Simulation summary

Within r2SCAN meta-GGA, Nb$_{2}$CN (space group Pmmn) is found to have a crystal density of 7.96 g/cm^3, an energy relative to the most stable decomposition products of 87 meV/atom, an atomization energy per atom of 7.22 eV atom⁻¹ and a D(E$_{F}$) of 0.37 per eV per atom.